DFT-r2SCAN gives the (10-10) surface of Mg2Ga (R32) (6.2 Å film) a surface formation energy of 0.71 J m⁻².
DFT-PBEsol predicts that the neutral lanthanum vacancy (14-fold site) in La2 O1 (No. 123) (24-atom cell, La-rich) has a formation energy of 2.03 eV.
BEEF-vdW gives Ca1 Hg1 Sn1 (No. 186) (remark: doubtful: it includes the strain energy of another functional's geometry) a ΔE$_f$ of -0.39 eV atom⁻¹.
DFT-HSE06 predicts that Cd2 S5 Se1 Sn4 (No. 38) has a calculated band-gap energy of 0.00 eV.